hydroxylated wurtzite ZnO(10-10) with 3.0 terminal OH, 3.0 bridging OH and 3.0 H2O per nm², reaction O-H* + Ta(NMe2)5 → O-Ta(NMe2)4* + HNMe2 (first ligand exchange), surface supercell of 1.34 nm²; r2SCAN+rVV10; zero-point correction to E_ads before reaction -0.02 eV; change in zero-point energy from the separated reactants to the separated products 0.03 eV
mono-Cl-terminated Si(100)-(2×1) (one Cl bonded to each dimer atom), etch step (*O)(*Si)(*SiCl)SiCl + Cl(g) → (*O)(*SiCl)SiCl2 + *Si• (Cl• breaking the Si-Si back bond; O inserted in one of its back bonds), cell area 1.18 nm²; r2SCAN+rVV10 (remark: without the halogen atom's spin-orbit coupling); ΔZPE of adsorption before reaction 0.01 eV; ZPE correction to the reaction energy (separated reactants → product) 0.03 eV
InAs(110) clean surface, reaction InMe3 → InMe2* + Me* (dissociative adsorption), surface supercell of 1.57 nm²; r2SCAN+rVV10; zero-point correction to E_ads before reaction 0.04 eV; ZPE correction to the reaction energy, separated reactants → product 0.04 eV
otherwise hydrogen-covered germanium (001)-(2×1) surface, reaction GaCl3(g) → GaCl2* + Cl* (dissociative adsorption; GaCl2 goes to the Sn atom and Cl to the Ge atom) at the two atoms of one dimer (bare Ge and bare Sn), surface supercell of 2.56 nm²; r2SCAN+rVV10; zero-point correction to E_ads before reaction 0.03 eV
a-SiO2 (1.4 free OH nm⁻²), etch step (*O)3Si(OH) + H2O(g) → (*O)2Si(OH)2 + *OH (H2O breaking the Si-O back bond, with a neighbouring group of the surface as the proton's relay), Si center with Si-O distances of 1.62, 1.64, 1.64 and 1.66 Å before reaction, 1.64 Å bond cleaved, 1.45 nm² simulation cell; r2SCAN+rVV10 (remark: one patch of a glass that a learned potential made; one site of one small amorphous model; the surface is metastable, as it has a lower form); ΔZPE for reactant adsorption 0.14 eV
fluorine-passivated α-Al2O3(0001) with 15.3 fluorine atoms per nm², ligand transfer F* + Ga(NMe2)3 → NMe2* + GaF(NMe2)2, which hands NMe2 to a top Al atom (originally bonded to 3 O and 3 F), cell area 1.37 nm²; r2SCAN+rVV10; ΔZPE of adsorption before reaction 0 eV
MgF2(110) slab, ligand transfer F* + TiCl4 → Cl* + TiFCl3, which hands Cl to a top Mg atom (originally bonded to 5 F), cell area 1.58 nm²; r2SCAN+rVV10; ΔZPE of adsorption before reaction -0.01 eV
(10-10) face of beta-Si3N4 carrying 4.5 NH2 and 4.5 NH groups per square nanometer, etch step (*N)2SiF2 + HCl(g) → (*N)SiClF2 + *NH (HCl breaking the Si-N back bond; once the site has reacted with 1 HF), in-plane cell area of 1.32 nm²; r2SCAN+rVV10 (remark: a proton is already shared or passed in the adsorbed state); ΔZPE for reactant adsorption 0.17 eV
otherwise H-covered 3C-SiC(001)-2×1, reaction C3H8(g) → CH(CH3)2* + H* (dissociative adsorption) at the two atoms of one dimer (bare Si and bare Si), 1.52 nm² cell; r2SCAN+rVV10; zero-point correction to E_ads before reaction 0.00 eV; ZPE correction to the reaction energy, separated reactants → product 0.02 eV
AlN(10-10) with every surface Al capped by one NH2 and every surface N by one H, reaction N-H* + Ti(OiPr)4 → N-Ti(OiPr)3* + iPrOH (first ligand exchange), simulation cell of area 0.93 nm²; r2SCAN+rVV10; zero-point correction to the adsorption energy of the unreacted molecule 0.01 eV; ZPE(separated products) − ZPE(separated reactants) 0.02 eV
hydroxylated bixbyite In2O3(111), OH_br density = 3.4 nm⁻² (br = bridging), reaction O-H* + SnBr4 → O-SnBr3* + HBr (first ligand exchange), surface supercell of 1.78 nm²; r2SCAN+rVV10; zero-point correction to E_ads before reaction 0.02 eV; change in zero-point energy from the separated reactants to the separated products -0.11 eV
bare Mo(110) surface, reaction B2H6 → H* + B2H5* (dissociative adsorption), surface supercell of 1.12 nm²; r2SCAN+rVV10; zero-point correction to E_ads before reaction -0.08 eV; ZPE correction to the reaction energy, separated reactants → product -0.10 eV